DFT results

tetragonal ordered Sr0.5Ca0.5MnGe (P4mm) was studied in r²SCAN, where its site magnetic moment (max.) equals 3.96 Bohr magnetons, its spontaneous magnetization equals 0.00 T and its lowest energy among non-FM spin configurations, referenced to FM equals -299 meV per magnetic atom.
Within r²SCAN, LaRuSn (Pnma) is found to have a net magnetic moment μ of 0.00 Bohr magnetons per atom.